{"formula": "Ga5P2As2Sb", "sg": "I-4m2", "case": "+2.4% biaxial strain in the (001) plane", "xc": "DFT (PBEsol)", "strain normal to the (001) plane [%]": -2.234}
{"formula": "GaAl2B3N6", "sg": "Cm", "case": "+3% uniaxial strain along [100]", "xc": "DFT (PBEsol)", "volume [Å³ per atom]": 8.4}
{"formula": "Sn2SSe", "sg": "Pmn21", "xc": "rVV10", "density [g/cm³]": 5.269, "mean distance to the nearest neighbour [Å]": 2.747, "lattice constant a [Å]": 4.157, "lattice constant b [Å]": 11.70, "lattice constant c [Å]": 4.516, "mean distance from the Sn site to its 3 nearest neighbours [Å]": 2.768}
{"formula": "tin disulfide", "sg": "I-42d", "xc": "revTPSS", "remark": "doubtful: it relaxed to a cell whose proportions differ from the given one's by over 8%", "computed band gap [eV]": 2.10, "experiment": "SnS2 (2H, P-3m1): band gap = 2.2 eV (indirect)"}
{"formula": "CaZn3O4", "sg": "I-42m", "case": "+1% uniaxial strain along [100], other dimensions held", "xc": "DFT (r2SCAN)", "computed band gap [eV]": 1.88}
{"formula": "antiperovskite GaFe3C", "case": "no spin", "xc": "rSCAN", "density of states within about 0.4 eV of the Fermi level [states/eV per atom]": 1.191}
{"formula": "Cr2SnO5", "sg": "Cmc21", "xc": "PBE+U", "net moment [μB per atom]": 0.75}
{"formula": "PdN6H12O4", "sg": "C2/m", "xc": "r2SCAN+rVV10", "remark": "doubtful: the cells may be in different spin or electronic states, so their differences needn't come from the stated change", "volume [Å³ per atom]": 8.6}
{"formula": "InAl3B2N6", "sg": "P3m1", "xc": "DFT (PBE)", "mean electron mass [electron masses]": 0.49}
{"formula": "SnZrTe4", "sg": "P-3m1", "xc": "vdW-DF-C09", "density of states within about 0.2 eV of the Fermi level [states/eV per atom]": 0.373, "shear modulus (Hill average) [GPa]": 12.90, "Young's modulus (Hill average) [GPa]": 34.23, "elastic constant C11 [GPa]": 70.37, "elastic constant C12 [GPa]": 20.69, "elastic constant C13 [GPa]": 17.75}
{"formula": "bismuth titanate", "sg": "C2/m", "case": "+0.8% biaxial strain in the (001) plane", "xc": "DFT (PBE)", "lattice constant a [Å]": 5.593, "lattice constant b [Å]": 5.492, "lattice constant c [Å]": 16.89, "density [g/cm³]": 7.542, "mean distance to the nearest neighbour [Å]": 2.001, "shortest distance from O to its first shell of neighbours [Å]": 1.787, "experiment": "unstrained Bi4Ti3O12 (orthorhombic, Aea2): density = 7.85 g/cm³"}
{"formula": "Ni2PtFe", "sg": "P-3m1", "xc": "PET-OMat-S (machine-learned potential)", "lowest optical phonon at the zone centre (negative if imaginary) [cm⁻¹]": 65.75}
{"formula": "PtRb2C2", "sg": "P-3m1", "case": "on the lattice of K2PtC2", "xc": "DFT (PBE)", "mean distance to the nearest neighbour [Å]": 2.126, "mean distance from the Rb site to its 3 nearest neighbours [Å]": 3.054}
{"formula": "Al2PAs", "sg": "R3m", "xc": "DFT (LDA)", "hole mass (harmonic mean over directions) [m_e]": 0.281, "shear modulus (Hill average) [GPa]": 44.16, "Young's modulus (Hill average) [GPa]": 112.4, "energy relative to the P3m1 structure [meV/atom]": -0.93}
{"formula": "Zn5Mg3O8", "sg": "Pm", "case": "+1% biaxial strain in the (001) plane", "xc": "DFT (PBE)", "lattice constant a [Å]": 5.638, "lattice constant b [Å]": 6.645, "lattice constant c [Å]": 5.527, "density [g/cm³]": 4.232, "mean distance to the nearest neighbour [Å]": 1.975, "shortest distance from Mg to its first shell of neighbours [Å]": 1.969}
{"formula": "bismuth selenide", "sg": "Pnma", "case": "at 1.5 GPa", "xc": "DFT (LDA)", "remark": "doubtful", "hole mass (harmonic mean over directions) [m_e]": 0.332, "experiment": "Bi2Se3 (R-3m) at ambient pressure: hole mass = 0.125 m_e"}
{"formula": "Ga3PAsSb", "sg": "Cm", "xc": "SevenNet-0 (machine-learned potential)", "energy of formation [eV per atom]": -0.28}
{"formula": "In3As2Sb", "sg": "I-4m2", "xc": "DFT (r2SCAN)", "energy of formation [eV per atom]": -0.32}
{"formula": "Sn3GeS8", "case": "nanosheet", "xc": "PBEsol+D3(BJ)", "mean electron mass [electron masses]": 0.38}
{"formula": "GaIn3N3Sb", "sg": "Pm", "xc": "PET-OMAD-S (machine-learned potential)", "remark": "without LO-TO splitting", "top optical phonon [cm⁻¹]": 613}
{"formula": "InLi5P", "sg": "P4/mmm", "xc": "DFT (r2SCAN)", "computed band gap [eV]": 0.00}
{"formula": "hcp Ni", "sg": "P63/mmc", "case": "-0.8% uniaxial strain along [1-100]", "xc": "DFT (LDA)", "net moment [μB per atom]": 0.65, "experiment": "unstrained Ni (fcc, Fm-3m): saturation moment per atom = 0.61 μB (298 K)"}
{"formula": "W2SSe3", "sg": "P-3m1", "case": "P-3m1 order with 20% unlike pairs", "xc": "WC", "computed band gap [eV]": 0.61}
{"formula": "InScAl6N8", "sg": "R-3m", "case": "+2% biaxial strain in the (0001) plane", "xc": "DFT (PBE)", "volume [Å³ per atom]": 9.7}